Calculated properties

Bi2YS4Cl in C2/m, using the Bi2InS4Cl cell parameters; PET-OMAD-S (machine-learned potential); isotropic shear modulus μ (Hill approximation) 31.93 GPa; polycrystalline Young's modulus (Hill) 81.65 GPa; isotropic Poisson ratio (VRH) 0.278; polycrystalline longitudinal sound velocity 4.114 km s⁻¹; polycrystalline transverse sound velocity 2.280 km s⁻¹; Debye temperature derived from elastic moduli 267.2 K